First-principles data

| Compound | Symmetry | Theory | Hyperbolic window width [eV] | Average interband ε₂ between 800 and 2500 nm |
|---|---|---|---|---|
| Mn2Fe3 | P4/mmm | r²SCAN | 0.00 | 58 |
| Ca2MgN | R-3m | r²SCAN | 1.66 | 1.3 |